First-principles data

At the DFT-LDA level, Ir$_{2}$RhTa$_{3}$Zr$_{6}$ (No. 65) (+2.25% biaxial strain in the (100) plane) shows an average DOS within approximately ±0.4 eV of the Fermi level of 0.909 states/eV per atom.

According to PBEsol+D3, CdF$_{6}$Rb$_{2}$Zn (No. 225) has a formation enthalpy of -2.54 eV per atom.

At the DFT (PBEsol) level, CMgTi$_{3}$ (No. 221) shows a resistivity ρ at 300 K of 34.2 μΩ-cm.

According to DFT-LDA, Al$_{7}$As$_{5}$Sb$_{2}$ (No. 160) (at 3 GPa) has a theoretical bandgap of 0.51 eV.

At the MACE-MPA-0+D3(BJ) (machine-learned potential) level, Ba$_{3}$Br$_{2}$Cl$_{4}$ (No. 38) shows a highest zone-center phonon frequency of the computed cell of 202.3 1/cm and an alloy formation enthalpy from the P$\bar{6}$2m parent compounds BaBr$_{2}$ and BaCl$_{2}$ of 32.97 meV atom⁻¹.

According to mBEEF, CoIr$_{7}$ (No. 225) has a formation enthalpy of 0.00 eV per atom.

According to vdW-DF, MgPb$_{2}$Se$_{4}$Sn (No. 6) (remark: doubtful) has a m$_{h}$* (harmonic average over directions) of 0.488 m0.

According to AM05, CsRbK2Cl4 (P2/m) (remark: doubtful: it includes the strain energy of another functional's geometry) has a formation enthalpy of -1.92 eV per atom.

According to PET-OMat-S (machine-learned potential), SrCa2Au (P4mm) has a mean atomic volume of 35.2 A^3/atom.

According to DFT (PBEsol), AlGa$_{3}$P$_{4}$ (No. 25) (on the lattice of Ga3AlAs4) has a theoretical lowest direct band-gap energy E$_{dir}$ of 1.146 eV.

According to r2SCAN meta-GGA, AgCuRhTa (No. 216) has a mean atomic volume of 15.1 A^3/atom.

At the MACE-MPA-0 (machine-learned potential) level, AlKO$_{2}$ (No. 122) shows a formation enthalpy of -2.70 eV per atom. When AlKO2 (Pbca) is measured, the formation enthalpy is -1141 kJ/mol, or -2.956 eV/atom (298 K).